First-principles data

Crystal; Space group; Case; Method; Remark; Result
reaction of RuO4 gas with 4 HCHO gas to form solid ruthenium, 4 CO2(g) and 4 H2(g); -; -; ωB97M-V with measured sublimation enthalpies; this method missed its lab check; ΔH_rxn(298 K) -11.27 eV
amorphous multicomponent oxide with In, Ga and Zn cations in a mole ratio of 1:3:6; -; "15 O atoms (those within 4 Å of the defect) at an O vacancy holding two H (charge 0; as two H on metals; the missing O was bonded to 1 In, 1 Ga and 1 Zn; nearest metals Ga at 2.2 Å, Zn at 2.2 Å, In at 2.3 Å, Zn at 3.3 Å and Zn at 3.5 Å)"; r2SCAN meta-GGA; "not checked against measurements; a learned potential made the glass"; initial-state ⟨EB(defect) − EB(no defect)⟩ for the O 1s level of the same atoms -0.04 eV
zinc monoxide; -; complex of N on the O site and N on the O site, charge +1, spin 1/2, about C1 symmetry, nucleus: Zn with 3 O at 1.95 to 2.00 Å and 1 Zn at 2.57 Å, 5.25 Å from the atom with the most spin; DD-PBE0 on HSE06 geometries; this charge is never the stable one; "eQV_zz/h (⁶⁷Zn) 12.7 MHz; Voronoi spin population of the atom 0.021 electrons"
β-Si3N4(0001) (6.0 NH2/nm², 6.0 NH/nm²); -; "O atom (in C8H10O2Ru; bonded to C; one of 2 alike) of the adsorbed product of the step Ru(dmbd)(CO)3 → Ru(dmbd)(CO)2* + CO (dmbd = 2,3-dimethylbutadiene), at a coverage of 0.67/nm²"; r2SCAN on r2SCAN+rVV10 geometries; the product may have lower forms; "initial-state Bader charge of O (no core hole) -1.18 e; net Bader charge of the core-ionized oxygen atom, core-hole charge included -0.70 e; adsorbate's uptake of Bader electrons in response to core ionisation (overstates the charge transfer) 0.13; initial-state O 1s CLS range over like atoms (max − min) 0.26 eV"
Co at the fcc Cu Σ7 (321)[-111] symmetric tilt GB; -; one segregated atom for every 0.96 nm² of boundary; r2SCAN meta-GGA; only its sign was checked against measurements; "Rice-Wang change in work of separation per solute atom, solute at its most stable site on either fracture surface (negative if embrittling) 0.00 eV; change in ideal work of separation per area, solute in its most stable free-surface site on either side 0.00 J/m²"
the gas-phase reaction CF3C(O)CCOH → CF3C(O)CCO + H; -; -; r2SCAN+rVV10//PBE0-D3(BJ); not checked against measurements; ΔH_rxn at 298 K 255.6 kJ mol⁻¹
the reaction Ta(NH3)Br2* → Ta(HBr)(NH2)Br* on N-terminated ε-TaN(10-11); -; -; optB88-vdW//rev-vdW-DF2; this method puts whole depositions too far uphill; reaction energy with each species adsorbed separately 1.29 eV
Nb(CH3NCH2)(N(CH3)2)4 adsorbed on Si-terminated NbSi2(10-12); -; -; r2SCAN+rVV10//rev-vdW-DF2; the same calculation in rev-vdW-DF2 missed its lab check; E_form using solid Nb and CH4, NH3 and H2 gases as references 8.52 eV
gaseous RuHF2⁺; -; triplet, cation of: difluorohydridoruthenium; ωB97M-V//ωB97X-D3(BJ); -; ΔEel(triplet → quintet) 0.23 eV
Si(001)-2×1 with all other surface sites capped by H; -; band of the antisymmetric Ge-H stretch of GeH3 bonded to Ge (2 modes per cell) at the reacting site before the step GeH3* → GeH* + H2(g) (at the two atoms of one dimer (Ge-GeH3 and Ge-H)), slab model with a cell area of 2.4 nm²; DFT (PBEsol); "not checked against measurements; rough, from few k-points"; IR band intensity per simulation cell (sum over both field directions parallel to the surface) 260 km/mol
Ta(110) under 1.5% of biaxial compression; -; -; DFT (PBEsol); -; WF 4.91 eV
(11-20) 180° domain wall in wurtzite CdSe; -; armchair inversion domain boundary, +3% biaxial strain perpendicular to the c axis; DFT (PBEsol); not checked against measurements; "domain wall energy 81 mJ/m²; ΔE‡ for a one-step displacement of the whole domain wall, per wall area 75.9 mJ/m²; difference in polarization between the domains on either side of the wall 90.6 μC/cm2"
amorphous Ga2O3; -; "Ga atom (bonded to 5 O; 3.85 Å from the defect) at an O vacancy (charge 0; the missing O was bonded to 3 Ga; nearest metals Ga at 1.5 Å, Ga at 1.6 Å, Ga at 2.2 Å, Ga at 3.4 Å and Ga at 3.5 Å)"; HSE06 on r2SCAN geometries; "such values missed their lab check; a learned potential made the glass"; ⁷¹Ga quadrupolar coupling constant C_Q -12.3 MHz
[Cu(P2O7)(H2O)4]²⁻ in aqueous solution; -; "octahedral, doublet, ligand bound by 2 phosphoryl O; ligand, in any protonation state: pyrophosphate"; B3LYP-D4/C-PCM with no outer waters; -; largest harmonic vibrational wave number ν̃ 3822 cm^-1
a-SiO2 (4.1 Si-CH3/nm²); -; full inhibitor layer of aniline (bound by aniline → C6H6N* + H*, opening a bond of the surface), 1.45 nm² surface unit cell, packing density 2.8 molecules/nm²; r2SCAN+rVV10; "one patch of a glass that a learned potential made; sensitive to the site; the slab may have a lower form; this layer may not form"; "highest occupied state of the slab referenced to the vacuum level -5.12 eV; E_CBM − E_vac of the slab -1.21 eV"
amorphous multicomponent oxide with In, Ga and Zn cations in a mole ratio of 1:2:1; -; "O atom (bonded to 2 In and 2 Ga; 3.16 Å from the defect) at an O vacancy (charge +2; the missing O was bonded to 3 Ga; nearest metals Ga at 2.5 Å, Ga at 2.6 Å, Ga at 2.8 Å, Zn at 3.5 Å and Ga at 3.6 Å)"; HSE06 on r2SCAN geometries; "such values missed their lab check; a learned potential made the glass; includes a lasting rearrangement of the glass"; ¹⁷O quadrupole coupling constant (C_Q) -2.65 MHz
Al7BN8; Cm; Ta on the B site, ordered alloy; r2SCAN with HSE06 band edges; "the carriers may be the host's own; a charge may not be stable"; lowest stable charge state -1 e
Ag located at the Σ5 (001) twist grain boundary of bcc Mo; -; one segregated atom for every 0.99 nm² of boundary; RPBE; only its sign in r2SCAN was checked against measurements; Rice-Wang embrittlement energy per solute atom, signed negative for embrittlers and positive for cohesion enhancers, solute not redistributed after cleavage -1.69 eV
bare Ru(0001) versus amorphous SiO2 with 4.1 OH per nm²; -; "initial uptake of tricarbonyl(1,3-cyclohexadiene)ruthenium after the inhibitor butylphosphonic acid (100 Pa; a layer with a one-molecule gap in each cell wherever it stays), precursor at 10 Pa"; transition-state theory on r2SCAN+rVV10 (no better than guessing on published processes); "this method missed its lab check on sticking probabilities; first steps on ideal surfaces, not a film's selectivity; one patch of a glass that a learned potential made; the slab has a lower form; this approach missed its lab check on selectivity; uptake on Ru(0001) is rough"; "log10 of the uptake rate ratio of Ru(0001) to SiO2 at 150 °C -14.7; log10 of the uptake rate ratio of Ru(0001) to SiO2 at 250 °C -12.6"
an extra Mg atom in amorphous Ru37Ta37N26; -; relaxed from the largest voids, mean over sites; r2SCAN meta-GGA; "not checked against measurements; a learned potential made the glass"; formation energy with μ_Mg = E(bulk Mg) 0.46 eV
the gas-phase reaction In(tfac) → In + tfac; -; tfac: trifluoroacetylacetonato; a collision-limit estimate on PBE0-D3(BJ); "not checked against measurements; spin-orbit coupling is treated only roughly"; "log10 of the upper-bound first-order rate constant (s⁻¹) in the high-pressure limit at 200 °C -25.2; log10 of the upper-bound first-order rate constant (s⁻¹) in the high-pressure limit at 300 °C -17.9; log10 of the upper-bound first-order rate constant (s⁻¹) in the high-pressure limit at 400 °C -12.7"
VCl(g) + e⁻ → V(g) + Cl⁻(g); -; -; CCSD(T)//ωB97X-D3(BJ); "not checked against measurements; a ground state's spin is unsure"; thermochemical threshold Eth(0 K) 0.62 eV
Al–Cl bond cleavage (Al(CH3CH(CH2)CH3)3Cl* → Al(CH3CH(CH2)CH3)3* + Cl*) on the Al/Rh termination of RhAl(110); -; -; rev-vdW-DF2; the barrier may be too low, as DFT didn't follow the whole path; "breaking Al-Cl bond distance at the TS 3.56 Å; ν‡ (magnitude of the imaginary frequency, fixed slab) 20 cm^-1; total net Bader charge of the adsorbed species in the TS geometry -0.66 e; zero-point vibrational energy correction to the forward reaction barrier 0.02 eV"
In in place of one Al atom 2.4 Å below the Al(111) surface; -; -; rev-vdW-DF2; this method missed its lab check on pure metals; "E_form(In_Al) with respect to InH3(g) − 3/2 H2(g) and solid Al -1.46 eV; segregation energy ΔE_seg referenced to a like site 4.7 Å beneath the surface (negative values favour this site) -0.04 eV"
gas-phase ligand exchange between GeCl4 and Zn(C2H5)2 to form GeCl3CH2CH3 and Zn(C2H5)Cl; -; -; PW6B95-D3(BJ)//ωB97X-D3(BJ); not checked against measurements; heat of reaction ΔH at 298 K -124.9 kJ mol⁻¹
cubic BAs; F-43m; Ta on B's site; DD-RSH-CAM; a charge may not be stable; "most positive stable charge 2 e; lowest stable charge state -2 e"
zinc-blende InP; F-43m; P on In's site next to Si on In's site, charge +1, Cs symmetry, local vibrational mode: the 5th highest of 10 found about its light atoms; r2SCAN meta-GGA; "the defect has a further local mode, which wasn't calculated; further local modes may be missing"; "fractional contribution of the defect's phosphorus atom to the kinetic energy of the mode 0.45; E_kin(atom)/E_kin(mode) for P at 2.29 Å from the defect's P (higher ratio of 2 such atoms) 0.23; mode localisation by kinetic energy fraction on the more weakly participating of 2 P neighbours 2.29 Å from the defect's P 0.23; fractional contribution to the mode kinetic energy from one P neighbor 2.27 Å from the defect's P 0.05; angular deviation from ⟨110⟩ of the motion of the phosphorus atom in the defect 3 degrees"
the reaction CH2NH2* → CHNH2* + H* on W(110); -; -; harmonic transition-state theory on r2SCAN+rVV10//rev-vdW-DF2; the same calculation in rev-vdW-DF2 missed its lab check on barriers; "lg(k_fwd/s⁻¹) at 200 °C 8.1; lg(k_fwd/s⁻¹) at 300 °C 9.0; lg(k_fwd/s⁻¹) at 400 °C 9.6; common logarithm of the rate constant of the back reaction in s⁻¹ per site, at 300 °C and unit coverages 3.2"
CaMgPd; Pnma; r2SCAN structure, axes b < a < c; DFT (PBEsol); -; ballistic-limit conductance per cross-sectional area, current crossing the (111) plane 0.484 ×10¹⁵ S/m²
tetragonal ZrO2:La,Ta (P42/nmc, 12.5% La and 12.5% Ta relative to all cations); -; 0 GPa, Zr24La4Ta4O64 quasirandom supercell, single configuration; r2SCAN+rVV10; the tetragonal cell is distorted, and is tetragonal only on average; "ρ 6.671 g/cm³; effective polar phonon frequency 226 cm^-1"
pristine W(110) compared to a-SiO2 with a surface OH density of 4.1 per nm²; -; "initial uptake of isopropoxodimethylaluminium after the inhibitor bis(dimethylamino)dimethylsilane (100 Pa; a full layer wherever it stays), partial pressure of the precursor: 10 Pa"; transition-state theory on rev-vdW-DF2//r2SCAN+rVV10 (no better than guessing on published processes); "this method missed its lab check on sticking probabilities; first steps on ideal surfaces, not a film's selectivity; one patch of a glass that a learned potential made; the reference surface relaxed to a lower form; the slab has a lower form; this approach missed its lab check on selectivity; uptake on SiO2 is rough; uptake on W(110) is rough"; log10 of the uptake rate ratio of W(110) to SiO2 at 150 °C -8.6
A-type lanthanum(III) oxide; -; Y–vacancy pair moving on the La sublattice, path: the lowest for long-range travel within one plane, charge -3; r2SCAN meta-GGA; "a rival form or path lies close; an unconfirmed saddle; not checked against measurements"; "activation volume for migration (positive when the barrier increases with pressure) 7.4 Å³; rate of change of the diffusion barrier with equibiaxial tensile strain in the (001) plane 98 meV/%; minimum strain derivative of the migration barrier over orientations, uniaxial stress along [100] (tensile strain positive) -14 meV/%; max. dE_m/dε over orientations (uniaxial stress ∥ [100], tensile ε > 0) 35 meV/%"